## tetragonal CaNiAsN in P4/nmm
PET-OMat-S (machine-learned potential) results
Voigt–Reuss–Hill shear modulus: 44.12 GPa
polycrystalline Young's modulus (Hill): 116.3 GPa
second-order elastic constant C11: 148.5 GPa
second-order elastic constant C12: 66.45 GPa
second-order elastic constant C13: 85.18 GPa
second-order elastic constant C33: 213.7 GPa